Compound; Theory; Remark; Result
C substituting for N in an isolated β-ZrNCl monolayer; rev-vdW-DF2; a further charge may be stable; charge state with the lowest formation energy at midgap EF -1 e
N adatom defect in free-standing monolayer MoTe2 (2H phase); dielectric-dependent range-separated hybrid r2SCAN; -; "charge state with the lowest formation energy at midgap EF 0.00 e; maximum stable charge state 1 e; minimum stable defect charge q_min -1 e"
a vacancy of P beside a vacancy of P across the layer in free-standing monolayer phosphorene; HSE; -; "charge state with the lowest formation energy at midgap EF 0.00 e; only stable charge state q 0.00 e"
an adatom of Bi on free-standing monolayer PdSe2 (pentagonal); rev-vdW-DF2; -; charge state with the lowest formation energy at midgap EF 0.00 e
Se-substitutional Ga in freestanding ML 2H-MoSe2; r2SCAN+rVV10; -; charge state with the lowest formation energy at midgap EF 0.00 e
Si on Mo's site in free-standing monolayer MoSi2N4; dielectric-dependent range-separated hybrid r2SCAN; -; "charge state with the lowest formation energy at midgap EF -1 e; maximum stable charge state 1 e; minimum stable defect charge q_min -2 e"
Cu adatom on a freestanding h-BN monolayer; dielectric-dependent range-separated hybrid r2SCAN; -; "charge state with the lowest formation energy at midgap EF 0.00 e; maximum stable charge state 1 e; minimum stable defect charge q_min -1 e"
Nb on W's site in free-standing monolayer WS2 (2H) under 2% biaxial tension; HSE; -; "charge state with the lowest formation energy at midgap EF -1 e; maximum stable charge state 0.00 e; minimum stable defect charge q_min -1 e"
vacancy of S beside a vacancy of S in free-standing monolayer PdS2 (pentagonal); r2SCAN+rVV10; -; charge state with the lowest formation energy at midgap EF 0.00 e
vacancy of Sb beside a vacancy of Sb in free-standing monolayer antimonene (buckled honeycomb); dielectric-dependent range-separated hybrid r2SCAN; -; "charge state with the lowest formation energy at midgap EF 0.00 e; maximum stable charge state 0.00 e; minimum stable defect charge q_min -1 e"
Se-substitutional P in freestanding ML 2H-WSe2; rev-vdW-DF2; -; charge state with the lowest formation energy at midgap EF -1 e
Re substituting for Mo in an isolated 2H-MoS2 monolayer biaxially stretched by 2%; rev-vdW-DF2; -; charge state with the lowest formation energy at midgap EF 1 e
Pt adatom on freestanding monolayer 1T-PtSe2; HSE; -; "charge state with the lowest formation energy at midgap EF 0.00 e; maximum stable charge state 1 e; minimum stable defect charge q_min -1 e"
free-standing InSe monolayer with an Au adatom; rev-vdW-DF2; -; charge state with the lowest formation energy at midgap EF 1 e
single Sn vacancy in a freestanding 1T-SnS2 monolayer; rev-vdW-DF2; a further charge may be stable; charge state with the lowest formation energy at midgap EF 0.00 e
intralayer Ni interstitial in free-standing monolayer GaSe; rev-vdW-DF2; -; charge state with the lowest formation energy at midgap EF 0.00 e
a vacancy of S in free-standing monolayer 1T-ZrS2; r2SCAN+rVV10; -; charge state with the lowest formation energy at midgap EF 2 e
free-standing 1T-HfS2 monolayer with Mo at the Hf site; HSE; -; "charge state with the lowest formation energy at midgap EF -1 e; maximum stable charge state 1 e; minimum stable defect charge q_min -1 e"
vacancy on an inner site of S in free-standing monolayer TiS3; rev-vdW-DF2; -; charge state with the lowest formation energy at midgap EF 1 e
adatom of Se on the Se face on free-standing monolayer WSSe (Janus 2H); rev-vdW-DF2; -; charge state with the lowest formation energy at midgap EF 0.00 e
an adatom of Au on free-standing monolayer 1T-HfSe2; dielectric-dependent range-separated hybrid r2SCAN; -; "charge state with the lowest formation energy at midgap EF 1 e; maximum stable charge state 1 e; minimum stable defect charge q_min -1 e"
free-standing 1T-PtS2 monolayer with Se at the S site; HSE; -; "charge state with the lowest formation energy at midgap EF 0.00 e; only stable charge state q 0.00 e"
free-standing SnO monolayer with an F adatom; rev-vdW-DF2; -; charge state with the lowest formation energy at midgap EF -1 e